First-principles data

| Compound | Symmetry | Theory | B0 [GPa] | experiment |
|---|---|---|---|---|
| intermetallic HfTiMoPd | P4mm, no. 99 | PET-OMat-S (machine-learned potential) | 153 | - |
| intermetallic ZnPdNiIn | F4̄3m, no. 216 | PBEsol | 150 | - |
| Cu3AsSe4 | P-43m | PBEsol | 73 | - |
| intermetallic Au₄Cu | I4/mmm, no. 139 | PBEsol | 174 | - |
| AgBiSBr₂ | Cmcm, no. 63 | PET-OMAD-S (machine-learned potential) | 44 | - |
| Ag₂ScGaSSe₃ | P1, no. 1 | PBEsol | 56 | - |
| Cu₂AsTe | P6̄m2, no. 187 | HSE06 | 91 | - |
| calcium hafnium niobium boride (CaHfNb₂B₈) | Immm, no. 71 | PBEsol | 241 | - |
| hafnium germanate (HfGeO₄) | I4₁/a, no. 88 | PBEsol | 236 | bulk modulus = 242 GPa |
| nickel indium germanide (Ni₄InGe₃) | Im3̄m, no. 229 | HSE06 | 144 | - |
| calcium scandium gallium oxide (Ca₄Sc₂Ga₄O₁₃) | I4̄2m, no. 121 | PBEsol | 86 | - |
| rubidium magnesium phosphide (RbMgP) | P4/nmm, no. 129 | PET-OMat-S (machine-learned potential) | 24 | - |